Simulation summary

Crystal & Symmetry & System & Functional & Remark & Result \\
\hline
vacancy-ordered double perovskite Rb$_{2}$SeBr$_{6}$ & - & external pressure of 2 GPa & PBEsol+D3 & doubtful & hole effective mass m$_{h}$* harmonically averaged over directions 0.924 m_0 \\
triclinic C$_{12}$H$_{7}$NO$_{3}$ & P-1 & - & HSE06+D3 & - & a-axis length 6.823 Å; b-axis length 7.121 Å; unit-cell edge length c 10.46 Å; theoretical density 1.541 g cm⁻³; mean nearest-neighbour (NN) spacing 1.178 Å; shortest bond length from C to its first coordination sphere 1.079 Å \\
C4H14I2CoN2O6 & P21/c & - & r2SCAN meta-GGA & - & average volume per atom 12.1 Å³ per atom \\
orthorhombic chromium boride Cr$_{2}$B$_{3}$ & Cmcm & uniaxial strain ε = -1% along [010] & BEEF-vdW & - & computed bandgap energy 0.00 eV \\
tetragonal lead mercury sulfide PbHgS$_{2}$ & P4/mmm & - & BEEF-vdW & - & ΔE$_{f}$ -0.25 eV/atom \\
V7Mo & P4/mmm & on the lattice of Nb7Mo & r2SCAN meta-GGA & - & DOS within ~0.2 eV of E$_{F}$ 2.102 states/eV per atom \\
Hg2ZnSe2Te & I-4m2 & - & DFT (PBEsol) & without LO-TO splitting & highest-frequency Γ mode without LO–TO splitting 190 cm^-1 \\
Na2ZrSeO6 & R-3 & -1% biaxial strain in the (0001) plane & DFT (PBEsol) & - & strain energy 2.316 meV/atom; ⟨σ$_{∥}$⟩ (tension positive) -3.090 GPa \\
tetragonal Na$_{2}$H$_{4}$InO$_{4}$Cl & P4/nmm & - & DFT-LDA & doubtful: it includes the strain energy of another functional's geometry & ΔE$_{f}$ -1.53 eV/atom \\
monoclinic rubidium lanthanum bismuth sulfide Rb$_{2}$LaBiS$_{4}$ & P2/m & - & r2SCAN meta-GGA & - & ΔE$_{f}$ -1.56 eV/atom \\
monoclinic Mn-Ni compound MnNi$_{2}$ & P2$_{1}$/m & +3% uniaxial deformation along [100], cell otherwise fixed & DFT (PBEsol) & - & net spin moment 0.00 μB/atom \\
Ir2Co3PtAl2 & Pmmm & +0.5% biaxial strain in the (001) plane & DFT (PBEsol) & - & computed bandgap energy 0.00 eV \\